First-principles data

At the r2SCAN on r2SCAN+rVV10 geometries level, a free-standing (100) film of 6 cation layers cut from polar orthorhombic (Pca21) ZrO2 (polar axis c, 1×2 cell, bare, doped with 1 Al for Zr and 1 interstitial H per 51 Å² cell, dopants in the middle layers) (remark: not checked against measurements; the doped film is only metastable) shows a solution energy E$_{sol}$ of Al from corundum and H$_2$O, with release of monoclinic ZrO$_2$ of 0.527 eV per Al and an absolute value of the change in the vacuum potential jump on dopant incorporation of 0.07 eV. At the harmonic transition-state theory on RPBE//rev-vdW-DF2 level, the decomposition of surface-bound CH$_2$OH to surface-bound CH$_2$ and OH on silicon-terminated TaSi$_2$(10$\bar{1}$2) shows a log10(k$_f$/s⁻¹) at 200 °C of 5.5, a log10(k$_f$/s⁻¹) at 300 °C of 6.9 and a log10(k$_f$/s⁻¹) at 400 °C of 7.9. According to GGA-PBEsol, a coherent rutile TiO$_2$/SnO$_2$ multilayer with periodic (100) stacking (1 and 3 cation planes in turn, stress-free, space group P2, the ideal rutile cell's axes, single domain at 0 K and fixed strain) (remark: the same calculation in r2SCAN+rVV10 missed its lab check; undoped rutile TiO2 comes out much too soft) has a finite-field dielectric constant along the stacking direction between ±1 MV/cm of 16.2, a P(1 MV/cm) − P(0) normal to the layers of 1.34 μC cm⁻² and a dielectric energy density under a field of 1 MV/cm applied normal to the layers of 0.67 J/cm³. According to RPBE//rev-vdW-DF2, atomic Cl adsorbed on Ir(111) (remark: the same calculation in rev-vdW-DF2 missed its lab check) has an adsorption energy (negative values indicate binding) of -2.56 eV and a formation energy ΔE$_f$ with respect to gaseous HCl and H$_2$ of -0.36 eV. According to ωB97M-V//ωB97X-D3(BJ), the gas-phase dissociation SnCl2(SMe2)⁺ → SnCl(SMe2)⁺ + Cl (remark: not checked against measurements) has a dissociation energy D_0 of 1.75 eV. At the scalar-relativistic r2SCAN level, an isolated system of one neutral gallium atom and one neutral bismuth atom (lowest state identified, negative values mean the bismuth end is negative) shows a permanent dipole moment (PDM) at R = 2.4 Å of -0.73 D. At the rev-vdW-DF2//r2SCAN+rVV10 level, tricarbonyl(trimethylenemethane)ruthenium adsorbed on a full inhibitor layer of acetic acid (bound by AcOH + OH* → C2H3O2* + H2O; 0.7 per nm²) on methylated amorphous SiO$_2$ with 2.8 × 10¹⁴ Si-CH$_3$/cm² and 1.4 × 10¹⁴ OH/cm² (SiOCH model) (1.45 nm² surface unit cell) (remark: not checked against measurements; one patch of a glass that a learned potential made; the slab may have a lower form) shows an energy of molecular adsorption, with negative values meaning bound of -0.46 eV. At the ωB97M-V//ωB97X-D3(BJ) level, the gas-phase dissociation ScCl3(NHMe2)⁺ (in loosely held pieces) → ScCl2(NHMe2)⁺ + Cl (remark: not checked against measurements) shows a dissociation energy D_0 of 1.83 eV. According to PBE0-D4//rev-vdW-DF2, solid Ru(C5H4Me)(CO)2I (molecular solid crystallizing in P$\bar{1}$, primitive cell containing 2 formula units) (remark: the same calculation in rev-vdW-DF2 missed its lab check on differences between like compounds; melting and decomposition are ignored; this method overstates metal-organics' vapor pressures, on average over tenfold) has a log₁₀(P$_{sat}$/Pa) at 25 °C of -0.8, a log₁₀(P$_{sat}$/Pa) at 50 °C of 0.5, a log₁₀(P$_{sat}$/Pa) at 100 °C of 2.5, a log₁₀(P$_{sat}$/Pa) at 150 °C of 4.1 and a temperature at which the vapour pressure of the solid reaches 1 Torr of 362 K. According to PBE0-D3(BJ)//ωB97X-D3(BJ), the gas-phase DEA reaction CoI$_3$ + e⁻ → CoI$_2$⁻ + I (remark: not checked against measurements) has a thermodynamic energy threshold E$_{thr}$ at 0 K of -1.72 eV. At the B3LYP-D4/C-PCM level, the second intermediate in the aqueous cleavage of the Si-N bond of SiF3-N(SiH3)2 (a cluster model of silicon nitride) by water (helped by H3PO4) (3 further explicit waters, etchant at 1 mol/L, associative path; at this point: adduct) shows an interatomic distance r(Si-N) for the bond to the departing group of 1.769 Å, a Si–O bond distance (new bond) of 1.670 Å and an angle of the new bond relative to the bond to the leaving group of 122 °. According to a collision-limit estimate on CCSD(T)//PBE0-D3(BJ), the gas-phase reaction [Mg(SMe)2]2 → 2 Mg(SMe)2 (remark: not checked against measurements) has an upper-limit estimate of log10(k$_∞$ / s⁻¹) at T = 200 °C of -3.6, an upper-limit estimate of log10(k$_∞$ / s⁻¹) at T = 300 °C of 0.4 and an upper-limit estimate of log10(k$_∞$ / s⁻¹) at T = 400 °C of 3.2. At the RPBE//rev-vdW-DF2 level, the dissociation step Si$_2$H$_6$(a) → 2 SiH$_3$(a) on PtSi(011) with an outermost Si layer (cell edges b < a < c) (remark: not checked against measurements) shows a ΔE of reaction with adsorbates at infinite separation of -1.53 eV. At the ωB97M-V//ωB97X-D3(BJ) level, the reactant complex of the gas-phase reaction Al(CH3CH(CH3)O)(CH3)2 + SiCl(OSiH3)3 → Al(CH3)2Cl + Si(OSiH3)3(OCH(CH3)2) (singlet; second reactant: a molecular model of a chloride; surface modeled: silica) (remark: not checked against measurements) shows an enthalpy change from the free reactants at 298 K of -106.4 kJ mol⁻¹. According to r2SCAN+rVV10, the polar o-phase of ZrO$_2$ (Pca2₁) (film orientation (101), biaxial strain -1%, domain state: single, tensor axes: 1 = long axis, 3 = P direction from the fluorite reference) (remark: not checked against measurements) has an elastic constant C$_{11}$ of 401 GPa, an elastic constant C$_{22}$ of 383 GPa, an elastic constant C$_{33}$ of 374 GPa, an elastic constant C$_{23}$ of 128 GPa, an elastic constant C$_{13}$ of 120 GPa and an elastic constant C$_{12}$ of 164 GPa. According to B3LYP-D4/C-PCM, the first intermediate in the aqueous cleavage of the Si-O bond of SiF2-O in the ring SiF2O(SiH2O)2 (a cluster model of strained SiO2) by H3PO4 (3 further explicit waters, etchant at 1 mol/L, associative path; at this point: adduct) has an interatomic distance r(Si-O) for the bond to the departing group of 1.752 Å.